Compound  System  Method  Remark  Overall barrier including desorption (largest rise from any state to a later one) [eV]
p(2×2) asymmetric-dimer reconstruction of bare Si(100)  etch step (*Si)2(*SiF)SiF → the surface without it + SiF2(g) (SiF2 leaving, with its neighbour's F; once the site has reacted with 1 F2), surface area of 1.18 nm² per cell  HSE06-D3(BJ)//r2SCAN+rVV10  r2SCAN+rVV10 missed its lab check on barriers; for the first to leave a perfect terrace; it's only for a move to another site; other bonds change too; the saddle may be that of another motion  5.00
hydroxylated α-cristobalite SiO2(101) surface with a single-silanol density of 4.9 OH/nm²  etch step (*O)2SiF2 + HCl(g) + H2O(g) → (*O)SiClF2 + *OH + H2O(g) (HCl breaking the Si-O back bond, with H2O as the proton's relay; once the site has reacted with 1 HF), surface area of 1.63 nm² per cell  ωB97M-V//r2SCAN+rVV10  r2SCAN+rVV10 missed its lab check on barriers; a better way to the gas may need less; a higher saddle may lie on the way; the saddle covers only a later part of the step; the saddle covers only part of the step  1.08